First-principles data

Q: What does r²SCAN-D4//ωB97X-D3(BJ) give for gaseous TiCp(NH2) (name: amido(cyclopentadienyl)titanium) (remark: the singlet is spin-contaminated, so the true gap is probably about twice this)?
A: The Eel(S = 0) − Eel(S = 1) is 0.33 eV.

Q: What does HSE06 on r²SCAN geometries give for a Zn atom (bonded to 5 O; 3.67 Å from the defect) at an O vacancy (charge 0; the missing O was bonded to 2 In and 2 Ga; nearest metals In at 1.6 Å, Ga at 2.0 Å, Ga at 2.4 Å, In at 2.6 Å and Zn at 2.9 Å) in amorphous InGaZnO4 (remark: such values missed their lab check; a learned potential made the glass)?
A: The electric quadrupole interaction constant C_Q(⁶⁷Zn) is 20.5 MHz.

Q: What does HISS give for Pt(Si) in α-quartz silica (total magnetization (μB): 2 for q = 0, 1 for q = -1) (remark: such values missed their lab check)?
A: The luminescence band width at 0 K for capture of an electron by the defect with charge 0 is 0.54 eV and the emission linewidth at 0 K for hole capture by the -1 charge state is 0.54 eV.

Task: estimate the rev-vdW-DF2//PBE0-D3(BJ) result for the gas-phase reaction NCCHO → NCCO + H (remark: not checked against measurements).
Answer: ΔH_298K of reaction 362.7 kJ/mol

Task: estimate the r²SCAN+rVV10//rev-vdW-DF2 result for cyclo[C(CH3)(SiH2)CHCHCHCH] adsorbed on Sc/Si-terminated ScSi(010) (axes c < a < b) (remark: the same calculation in rev-vdW-DF2 missed its lab check; the program warned about an electronic state).
Answer: E_f [CH4(g)/SiH4(g)/H2(g) reference] 5.57 eV

Task: estimate the RPBE ΔSCF on r²SCAN+rVV10 geometries result for a C atom (bonded to H, 2 C and Ru, and to Ti of the surface; C-C 1.49 Å, C-Ru 2.23 Å, C-surface Ti 2.39 Å) of intact adsorbed RuCp2 on bare C54-TiSi2(001) (coverage 0.64 per nm²) (remark: not checked against measurements; the thin slab distorts; the surface is metastable, as it has a lower form; partly dissociated, with a bond stretched by over 18%).
Answer: EB(C 1s) + Φ(adsorbate-free surface) − EB(C 1s, C bonded to H, 2 C and Ru in RuCp2 gas) -1.91 eV

Task: estimate the r²SCAN+rVV10 result for C2H5OH* on an otherwise adsorbate-free Ru(0001) facet (0.99 intact molecules per nm²).
Answer: shortest interfacial O-Ru bond, adsorbate O to substrate Ru 2.25 Å, maximum change in C–O bond length upon adsorption 0.028 Å, maximum change in C–H bond length upon adsorption 0.012 Å and maximum change in O–H bond length upon adsorption 0.010 Å

Task: estimate the RPBE on rescaled r²SCAN geometries result for a free-standing 0.98 nm diameter [110] nanowire of TiN (Fm-3m) (24 atoms per repeat, as Ti12N12, 300 K, current along the wire) (remark: not checked against measurements; a lower magnetic state may have been missed; very sensitive to the Fermi level).
Answer: ballistic conductance 3.61 G₀, ballistic conductance per unit cross-sectional area 0.361 ×10¹⁵ S/m², ballistic conductance per unit area normalised by its bulk value 0.293, bulk-normalized conductivity (CRTA, same τ as bulk) 0.125 and relative contribution of the higher-conductance spin channel to the ballistic conductance 50 %

Q: What does rev-vdW-DF2 give for a parallel bilayer of ZrS2 on H-MoTe2 in AbA AbC stacking (stacking notation starts at the bottom, capitals mark anions, common in-plane lattice imposed on the layers) (remark: not checked against measurements; rough, as the gap is nearly or fully closed)?
A: The electrostatic potential step Δφ across the slab (vacuum above minus below) is -480.4 mV.

Task: estimate the r²SCAN on HSE06 geometries result for O(i) in sapphire (alumina) (charge -1, spin 1/2, about C2 symmetry, nucleus: Al with 6 O at 1.86 to 1.99 Å, 2.78 Å from the atom with the most spin, mean of 2 alike) (remark: this charge is never the stable one).
Answer: spin density integrated over the atom's Voronoi cell -0.001 electrons

Q: What does ωB97M-V//ωB97X-D3(BJ) give for gaseous iPr-fmd (name: the neutral radical of the N,N'-diisopropylformamidinato ligand)?
A: The electron affinity (adiabatic) is 1.97 eV.

Task: estimate the rev-vdW-DF2 result for the surface reaction Ti(N(CH3)2)2Cl2(ads) + Al(CH3)2Cl(ads) → Ti(N(CH3)2)2Cl(ads) + Al(CH3)2Cl2(ads) on aluminum-terminated γ-TiAl(110) (remark: this method missed its lab check; close to its periodic image, so may depend on the cell's size; further bonds break past the saddle).
Answer: activation energy Ea (reference: reactants adsorbed separately) 0.86 eV

Task: estimate the HSE06 (partly with r²SCAN force constants) + T-matrix and Boltzmann transport result for H(N) in w-aluminum nitride (q = 0, H displaced into an interstitial–vacancy-like geometry, n_def = 1 × 10²⁰ cm⁻³, isotropic average) (remark: the same calculation in r2SCAN missed its lab check).
Answer: phonon thermal conductivity at 200 K 187 W m-1 K-1, phonon thermal conductivity at 400 K 106 W m-1 K-1 and phonon thermal conductivity at 600 K 77.1 W m-1 K-1

Task: estimate the PBE0-D3(BJ)/SMD//B3LYP-D4 result for the aqueous cleavage of the Si-Si bond of Si(OSiH3)(SiH3)(OH)-SiH3 (a cluster model of silicon with oxygen) by OH⁻ (3 further explicit waters, etchant at 1 mol/L, associative path) (remark: this method missed its lab check).
Answer: G(product complex) − G(separated reactants) at 25 °C -106.9 kJ/mol

Task: estimate the DFT-PBEsol result for polar orthorhombic (Pca21) Hf0.5Zr0.5O2 with Ce on 6.25% of the cation sites (epitaxially strained to the (001) plane of the polar phase at -2% biaxial strain, in its own lowest-energy orientation, single Hf15Zr15Ce2O64 SQS) (remark: not checked against measurements).
Answer: energy above the polar Pca2_1 film -22.9 meV per formula unit

Q: What does PBEsol + dilute-defect thermodynamics give for iridium monosilicide (IrSi) (#62) (Ir-rich by 0.2 at.%) (remark: the same calculation in r2SCAN missed its lab check on diffusion in compounds; the perfect crystal would probably distort at 0 K; a lower path may exist; the crystal distorts easily, so it may depend on the cell; may not be converged with the cell's size)?
A: The Q_eff (Ir vacancy, ∥ c, 300 °C), formation plus migration is 5.77 eV, the Q_eff (Si vacancy, ∥ c, 300 °C), formation plus migration is 2.69 eV, the apparent c-axis diffusion activation energy at 300 °C, Ir antisite–vacancy complex mechanism, formation plus migration is 2.27 eV, the apparent c-axis diffusion activation energy at 300 °C, Si antisite–vacancy complex mechanism, formation plus migration is 10.75 eV, the total effective activation energy along c for diffusion by vacancy pairs (divacancies) at 300 °C, formation plus migration is 5.17 eV and the effective activation energy of Ir interstitial diffusion along the c axis at 300 °C (formation + migration) is 3.08 eV.

Task: estimate the B3LYP-D4/C-PCM with no outer waters result for aqueous-phase [InCl3(H2O)3] (singlet with a distorted octahedral ligand arrangement).
Answer: length of the O–H bond to the most positive H atom 0.973 Å, ZPE 202.4 kJ/mol and coordination number of indium 6

Q: What does HSE06 + Boltzmann transport with a constant mean free path give for IrSrP (#198) (r2SCAN-relaxed structure) (remark: not checked against measurements)?
A: The three-axis average of the transverse orbital MR at a field-mean free path product of 100 T nm is 0.76 %, the three-axis average of the transverse orbital MR at a field-mean free path product of 1000 T nm is 39 %, the orbital LMR at B × MFP = 100 T nm (mean of three axes) is 0.30 % and the orbital LMR at B × MFP = 1000 T nm (mean of three axes) is 9.1 %.

Task: estimate the ωB97X-D3(BJ) result for gaseous PdCpF⁻ (doublet, anion of: (cyclopentadienyl)fluoropalladium).
Answer: shortest central atom–ligand distance d(Pd–C) 2.187 Å, maximum Pd–C distance (central atom to ligand) 2.942 Å, Pd–F separation 2.032 Å and θ(Cp-Pd-F) 155 degrees

Task: estimate the scalar-relativistic r²SCAN result for a pair of neutral Co and Ni atoms in vacuum (lowest-energy electronic solution found, head-on encounter, energy as ECM) (remark: not checked against measurements; r2SCAN's free Co atom has a configuration that isn't the lowest in CCSD(T)).
Answer: r_min at 1 eV 1.603 Å, r_min at 3 eV 1.514 Å, r_min at 10 eV 1.347 Å, r_min at 30 eV 1.154 Å, r_min at 100 eV 0.931 Å and r_min at 300 eV 0.721 Å

Q: What does optB88-vdW//rev-vdW-DF2 give for the reaction MoH2(Cp)* → MoH(Cp)* + H* on Si-terminated Mo3Si(110) (remark: the same calculation in rev-vdW-DF2 missed its lab check)?
A: The ETS − EIS, with the adsorbed reactant as initial state is 0.12 eV.

Task: estimate the transition-state theory on optB88-vdW//r²SCAN+rVV10 (no better than guessing on published processes) result for the initial uptake of TaCl5 with no inhibitor on bare Cu(111) versus methylated amorphous SiO2 (a model of SiOCH), with 2.8 Si-CH3 and 1.4 OH per nm² (precursor pressure of 10 Pa) (remark: r2SCAN+rVV10 missed its lab check on sticking probabilities; first steps on ideal surfaces, not a film's selectivity; one patch of a glass that a learned potential made; the limits are for a further step that takes 1 s or no time; the slab may have a lower form; this approach missed its lab check on selectivity).
Answer: lower bound on log10(r_uptake on Cu(111) / r_uptake on SiOCH) at 250 °C -4.2, lower bound on log10(r_uptake on Cu(111) / r_uptake on SiOCH) at 400 °C -6.0, lower bound on log10(r_uptake on Cu(111) / r_uptake on SiOCH) at 550 °C -7.1, upper end of the range of log10(rate on Cu(111) / rate on SiOCH) for uptake at 250 °C 0.6, upper end of the range of log10(rate on Cu(111) / rate on SiOCH) for uptake at 400 °C 1.3 and upper end of the range of log10(rate on Cu(111) / rate on SiOCH) for uptake at 550 °C 1.6

Q: What does LAK give for AuCu3-type In3Y (remark: not checked against measurements)?
A: The product of bulk resistivity and electron mean free path, ρ₀λ, for constant mean free path is 11.7 ×10⁻¹⁶ Ω m².

Q: What does rev-vdW-DF2 give for the reaction Pt(PF3)3* → Pt(PF3)2* + PF3* on Si-terminated PtSi(011) (axes b < a < c) (remark: this method missed its lab check)?
A: The ETS − EIS, with the adsorbed reactant as initial state is 0.36 eV.

Task: estimate the DFT-r2SCAN result for a Zn atom (bonded to 4 O; 3.61 Å from the defect) at an O vacancy holding one H (charge -1; as H on metal; the missing O was bonded to 2 In and 2 Ga; nearest metals Ga at 1.8 Å, Ga at 2.2 Å, In at 2.3 Å, In at 2.3 Å and Ga at 3.4 Å) in amorphous In-Ga-Zn oxide (In:Ga:Zn = 4:1:1) (remark: not checked against measurements; a learned potential made the glass; the structure isn't a minimum in HSE06; it may ionize in a larger cell; metals trap two of the electrons, and in HSE06 such forms are almost never as stable as charge +1; without the cell's charged background, about 0.2 eV higher per unit of positive charge; with the core hole its sign may differ).
Answer: Zn 1s binding energy shift without final-state effects, relative to the Zn average in the defect-free film 0.49 eV and initial-state Zn 1s core-level binding energy shift relative to the same atom in the defect-free structure 0.08 eV

Q: What does RPBE give for diffusion of the Al self-interstitial along the metastable form of the coincidence interface of IrAl(110) with O-terminated α-quartz SiO2(0001) (matched at 10:6 surface cells, rotated by 0°, SiO2 strained by 1.4% and -0.6%) (remark: the same calculation in r2SCAN missed its lab check; an idealized interface; the clean interface may be only metastable)?
A: The migration energy along [001] is 1.91 eV, the migration energy along [1-10] is 1.94 eV, the migration barrier along the easiest direction, referenced to bulk is 1.41 eV and the migration barrier in the easiest direction minus the bulk's, plus the segregation energy is -8.08 eV.

Q: What does ωB97X-D3(BJ) give for gaseous RuS3⁻ (doublet, anion of: ruthenium trisulfide)?
A: The zero-point energy is 0.122 eV.

Task: estimate the r²SCAN + Boltzmann transport with a constant mean free path result for Rh2LaP2 (#129) (r2SCAN-relaxed structure) (remark: this method missed its lab check; so anisotropic that a polycrystal's value can lie far from the mean).
Answer: ordinary RH (B ∥ a, B → 0, 295 K) 5.22 ×10⁻¹⁰ m³/C, ordinary Hall resistivity per unit field ρH/B at 295 K for weak B along c (negative for electron-like conduction) 3.58 ×10⁻¹⁰ m³/C and low-field ordinary Hall constant at 295 K, averaged over field directions (positive if hole-like) 4.67 ×10⁻¹⁰ m³/C

Q: What does ωB97X-D3(BJ) give for gaseous NiBr⁻ (triplet, anion of: nickel monobromide) (remark: a ground state's spin is unsure)?
A: The Hirshfeld partial charge on nickel is -0.47 e, the Hirshfeld partial charge on bromine is -0.53 e, the Hirshfeld spin density on Ni is 1.92 and the Hirshfeld spin density on Br is 0.08.

Q: What does DFT-HSE06 give for a-InYO_x (In:Y = 5:1) (remark: a learned potential made the glass; not checked against measurements; this method's gaps are too narrow, to judge by measurements on In-Ga-Zn oxides; larger cells give narrower gaps)?
A: The calculated Eg (incl. band tails) is 2.46 eV.

Q: What does ωB97M-V/C-PCM//B3LYP-D4 with no outer waters give for the aqueous equilibrium [NbOF2(OH)2(H2O)]⁻ + HF ⇌ [NbOF3(OH)(H2O)]⁻ + H2O (remark: not checked against measurements, and ωB97M-V/SMD's mean absolute error on binding constants is 8.1 log units)?
A: The base-10 logarithm of the equilibrium constant at 25 °C is 10.6.

Task: estimate the HISS + transition-state theory with r²SCAN prefactors result for an interstitial H2 molecule in amorphous Ga-Zn oxide (Ga:Zn = 2:1) (mean over sites beside voids) (remark: a learned potential made the glass; not checked against measurements).
Answer: log10 of the lowest-barrier hop rate per second, H2 → H on metal + hydroxyl, charge 0, 100 °C 0.1, log10 of the lowest-barrier hop rate per second, H2 → H on metal + hydroxyl, charge 0, 250 °C 3.4 and log10 of the lowest-barrier hop rate per second, H2 → H on metal + hydroxyl, charge 0, 400 °C 5.2